DFT results

[HSE] monoclinic HfO2 (space group P21/c), C on O's site next to N on O's site (remark: a level of C_O–N_O may be missing): metastable (4+/3+) level relative to the valence band maximum = 1.02 eV, metastable (4+/3+) level's depth below the conduction band minimum = 4.66 eV, metastable (+/0) level relative to the valence band maximum = 3.75 eV, metastable donor ionization energy (+/0) = 1.94 eV, metastable acceptor ionization energy (0/−) = 3.64 eV, metastable (0/−) level's depth below the conduction band minimum = 2.05 eV
[HSE] cubic Y2O3 (space group Ia-3), Ge on Y's site next to interstitial H (remark: some electrons of Ge_Y–H_i(-4) may be the host's own): metastable (3−/4−) level relative to the valence band maximum = 5.48 eV, metastable (3−/4−) level's depth below the conduction band minimum = 0.18 eV
[r²SCAN] monoclinic ZrO2 (space group P21/c), Ge on Zr's site next to Ta on Zr's site: metastable (+/0) level relative to the valence band maximum = 3.13 eV, metastable acceptor ionization energy (0/−) = 2.70 eV
[r²SCAN] α-quartz SiO2 (space group P3221), As on Si's site next to interstitial O (remark: the host may rearrange around As_Si–O_i(-3); As_Si–O_i(-3) may not be converged): metastable (2−/3−) level relative to the valence band maximum = 5.42 eV
[r²SCAN] w-AlN, B_Al-C_N complex (remark: B_Al–C_N(+5) has rearranged away from the named sites; B_Al–C_N(+5) may not be converged): metastable (5+/4+) level relative to the valence band maximum = 0.06 eV
[PBE0] hafnium zirconium oxide (HfZrO₄) (space group Pc, No. 7), V_Zr, an ordered alloy (remark: v_Zr can rearrange into a lower defect): metastable (2−/3−) level relative to the valence band maximum = 2.47 eV, metastable (3−/4−) level relative to the valence band maximum = 2.17 eV
[HSE] wurtzite GaN, Be_Ga-F_N complex: metastable acceptor ionization energy (0/−) = 2.68 eV, metastable (0/−) level's depth below the conduction band minimum = 0.51 eV
[r²SCAN] anatase TiO₂ (space group I4₁/amd, No. 141), Mg_Ti-Nb_Ti complex (remark: the host may rearrange around Mg_Ti–Nb_Ti(+1)): metastable (+/0) level relative to the valence band maximum = 0.27 eV
[HSE] ZB InP, O_P-S_P complex: metastable (2+/+) level relative to the valence band maximum = 0.96 eV, metastable (2+/+) level's depth below the conduction band minimum = 0.39 eV
[r²SCAN] β-Ga₂O₃ (space group C2/m, No. 12), C_O-S_O complex (remark: C_O–S_O(+6) may not be converged; the host may rearrange around C_O–S_O(+6)): metastable (6+/5+) level relative to the valence band maximum = 0.92 eV
[r²SCAN] β-Si3N4 (space group P63/m), O on N's site next to O on N's site: metastable (2+/+) level relative to the valence band maximum = 3.11 eV, metastable (+/0) level relative to the valence band maximum = 1.81 eV, metastable acceptor ionization energy (0/−) = 3.84 eV
[HSE] hexagonal La₂O₃, Al_La-N_O complex (remark: Al_La–N_O(+5) may not be converged): metastable (6+/5+) level relative to the valence band maximum = 0.14 eV, metastable (6+/5+) level's depth below the conduction band minimum = 5.17 eV